Computed values

1. In8Bi3P5 (space group C2, no. 5): GGA-PBEsol (remark: doubtful: the cell and its end members may not have kept one structure) mixing enthalpy with respect to P42/mnm InBi and P42/mnm InP 72.45 meV atom⁻¹